Calculated properties

[r²SCAN] La6InGa [P-6m2, #187], under 1 GPa pressure: DOS near E_F (about ±0.2 eV) = 1.151 states/eV per atom
[PBEsol] Cs2PbZn2S4 [C2/m, #12] (remark: without LO-TO splitting): highest-frequency Γ mode without LO–TO splitting = 314 cm^-1